An O atom (bonded to 2 In and 2 Zn at 1.91 to 2.49 Å) in low-density a-InGaZnO4 model with ρ = 5.53 g·cm⁻³ (undefected host, quenched structure no. 7) was studied in HSE06 on r2SCAN geometries (remark: such values missed their lab check; a learned potential made the glass), where its NQCC C_Q for ¹⁷O equals 3.10 MHz.